{"compound": "CH₂C(CH)CH₂(a) → CH₂C(C)CH₂(a) + H(a) on the Ru(0001) facet", "method": "rev-vdW-DF2", "stretched C-H bond length in the TS geometry (bond breaking) [angstrom]": 1.59, "transition-state imaginary-mode wavenumber with immobile slab atoms, sign dropped [cm^-1]": 806, "net atomic Bader charges summed over the adsorbate in the transition state [e]": -0.70, "zero-point vibrational energy correction to the forward reaction barrier [eV]": -0.11}